Calculated properties

| crystal | symmetry | theory | static dielectric constant |
|---|---|---|---|
| MnUO₄ | No. 74 | r2SCAN+U, with HSE06's ε∞ | 16.4 |
| Fe₂O(PO₄) | No. 15 | r2SCAN+U, with PBEsol+U's ε∞ | 26.8 |
| BiGaTeO6 | P-31c | DFT (r2SCAN) | 24.4 |
| Ge₃SiO₈ | No. 154 | r2SCANh | 5.4 |